crystal & system & method & remark & minimum boron–silicon separation r_min [Å] & B–Si stretching force constant for the nearest Si atom [eV/Å²] & B–Si distance to the 2nd nearest Si atom [Å] & radial B–Si force constant k_r (2nd closest neighbouring Si atom) [eV/Å²] & d(B–Si) for the 3rd–4th nearest Si atoms [Å] & k_stretch(B–Si) for the 3rd–4th nearest Si [eV/Å²] \\
\hline
Si & boron in an interstitial position, charge -1 & r2SCAN & rough, as its electronic state depends on the k-points & 1.93 & 12.0 & 2.00 & 9.6 & 2.07 & 5.3 \\